| formula | case | theory | remark | result |
|---|---|---|---|---|
| H at the (11-22)[1-100] symmetric tilt grain boundary in hcp Ru | one solute atom per 0.95 nm² | RPBE | the same calculation in r2SCAN missed its lab check | minimum segregation energy over all sites, relative to an interstitial site in bulk Ru (negative if bound) -0.10 eV |
| C at the coincidence interface of Ru(0001) with Ti-terminated TiN(111) | most stable interstitial site, one solute atom per 1.01 nm², matched at 16:13 surface cells, rotated by 13.9°, TiN strained by 0.3% and 0.3% | r2SCAN | not checked against measurements; an idealized interface, with no sites tried inside the TiN | segregation energy with respect to the interstitial solute in bulk Ru (negative if bound) -2.03 eV |